DFT results

When initially bare amorphous InGaZnO4, after adsorbing 7.7 HCl per nm² (1.16 nm² cell) is calculated with r2SCAN+rVV10 (remark: a rebuilt layer, which a real surface needn't reach; from a provisional projection; one patch of a glass that a learned potential made), the mean H-O ICOHP (added H bonded to 1 O) is -9.07 eV and the mean H-O bond order ICOBI (added H bonded to 1 O) is 0.74.